Task: estimate the r²SCAN+rVV10 result for the (011) face of C14H28Cu2O20 (space group P-1, #2) (terminated by H (out of H3O2) over a half layer of O, 2 H (out of H4O), H, H2O (out of H4O), a half layer of O, CuO, O, H, H2O2 (out of H3O2) and H).
Answer: on-site magnetic moment μ of the outermost Cu atoms 0.70 Bohr magnetons

Task: estimate the r²SCAN+rVV10 result for the (010) face of C10H12MnN2O6 (space group C2/c, #15) (terminated by 2 H (out of O2H2) over 2 O (out of O2H2) and 2 H).
Answer: on-site magnetic moment μ of the outermost Mn atoms 3.98 Bohr magnetons

Task: estimate the r²SCAN+U result for the (101) face of K2NaMnO4 (space group Fddd, #70) (terminated by K over Na).
Answer: on-site magnetic moment μ of the outermost Mn atoms 1.54 Bohr magnetons

Task: estimate the r²SCAN+U result for the (001) face of Ba3Ti4O9 (space group C2, #5) (terminated by Ti over 3 O).
Answer: on-site magnetic moment μ of the outermost Ti atoms 0.38 Bohr magnetons

Task: estimate the r²SCAN result for the (40-1) face of CoV2Se4 (space group C2/m, #12) (terminated by Co0.5Se0.5 (out of CoSe2) over a half layer of V, a half layer of Se, a half layer of Se, a half layer of V, Co0.5Se1.5 (out of CoSe2) and V).
Answer: on-site magnetic moment μ of the outermost Co atoms 1.97 Bohr magnetons and on-site magnetic moment μ of the outermost V atoms 1.57 Bohr magnetons

Q: What does r²SCAN+U give for the (110) face of MgV3O7 (space group Pnma, #62) (terminated by O over V and 2 O)?
A: The on-site magnetic moment μ of the outermost V atoms is 1.22 Bohr magnetons.

Q: What does r²SCAN give for the (111) surface of NpH2 (space group Fm-3m) (ending in H over Np)?
A: The on-site magnetic moment μ of the outermost Np atoms is 3.25 Bohr magnetons.

Task: estimate the r²SCAN+rVV10 result for the (110) face of C2H10F10N2Np2 (space group C2/c, #15) (terminated by a half layer of F over F).
Answer: on-site magnetic moment μ of the outermost Np atoms 2.46 Bohr magnetons

Q: What does r²SCAN+rVV10 give for the (001) surface of PuSbTe (space group P4/nmm) (ending in Te over Pu)?
A: The on-site magnetic moment μ of the outermost Pu atoms is 5.01 Bohr magnetons.

Task: estimate the r²SCAN result for the (101) surface of Ti2CrPt (space group P4/mmm) (ending in half a plane of Cr over Ti).
Answer: on-site magnetic moment μ of the outermost Cr atoms 3.46 Bohr magnetons and on-site magnetic moment μ of the outermost Ti atoms 0.68 Bohr magnetons

Q: What does r²SCAN give for the (001) face of FeB-type EuCu (terminated by Cu over Eu)?
A: The on-site magnetic moment μ of the outermost Eu atoms is 6.91 Bohr magnetons.

Q: What does r²SCAN+U give for the (110) surface of VO2 (space group P4/ncc) (ending in 2 O over VO)?
A: The on-site magnetic moment μ of the outermost V atoms is 0.71 Bohr magnetons.

Task: estimate the r²SCAN+U result for the (110) face of K2Fe(SO4)F3 (space group Pbcn, #60) (terminated by a half layer of O over K).
Answer: on-site magnetic moment μ of the outermost Fe atoms 4.01 Bohr magnetons

Q: What does r²SCAN give for the (101) face of tetragonal Sr2CoOsO6 (terminated by a half layer of Co over O)?
A: The on-site magnetic moment μ of the outermost Co atoms is 2.29 Bohr magnetons and the on-site magnetic moment μ of the outermost Os atoms is 0.75 Bohr magnetons.

Task: estimate the r²SCAN result for the (10-1) face of AgTiF6 (space group P-1, #2) (terminated by a half layer of Ag over F).
Answer: on-site magnetic moment μ of the outermost Ag atoms 0.56 Bohr magnetons

Task: estimate the r²SCAN result for the (010) surface of NaCuF3 (space group P21/c) (ending in F over F and Na).
Answer: on-site magnetic moment μ of the outermost Cu atoms 0.73 Bohr magnetons

Q: What does r²SCAN give for the (20-1) surface of Sr2ScIrO6 (space group C2/m) (ending in half a plane of Sc over 2 O)?
A: The on-site magnetic moment μ of the outermost Ir atoms is 0.73 Bohr magnetons.

Q: What does r²SCAN give for the (001) face of LaFe2Ge2 (space group I4/mmm, #139) (terminated by a half layer of La over Ge)?
A: The on-site magnetic moment μ of the outermost Fe atoms is 2.87 Bohr magnetons.

Q: What does r²SCAN+U give for the (10-10) face of GaVO3 (space group P63/mmc, #194) (terminated by GaO2 over V2O2)?
A: The on-site magnetic moment μ of the outermost V atoms is 1.59 Bohr magnetons.

Q: What does r²SCAN give for the (10-14) face of Sr2RhRuO6 (space group R-3, #148) (terminated by 2 O over Sr2RhRuO2)?
A: The on-site magnetic moment μ of the outermost Ru atoms is 1.26 Bohr magnetons.

Task: estimate the r²SCAN result for the (101) surface of ScCoGe (space group Pnma) (ending in ScGe over Sc).
Answer: on-site magnetic moment μ of the outermost Co atoms 1.07 Bohr magnetons

Task: estimate the r²SCAN+rVV10 result for the (100) face of Gd(NO3)(OH)2 (space group P21, #4) (terminated by 2 O over H).
Answer: on-site magnetic moment μ of the outermost Gd atoms 6.87 Bohr magnetons

Task: estimate the r²SCAN result for the (010) face of CeMnSi2 (space group Cmcm, #63) (terminated by Si over Ce).
Answer: on-site magnetic moment μ of the outermost Ce atoms 0.70 Bohr magnetons and on-site magnetic moment μ of the outermost Mn atoms 3.48 Bohr magnetons

Task: estimate the r²SCAN result for the (001) face of tetragonal SrCuO2 (terminated by a half layer of CuO2 over Sr).
Answer: on-site magnetic moment μ of the outermost Cu atoms 0.43 Bohr magnetons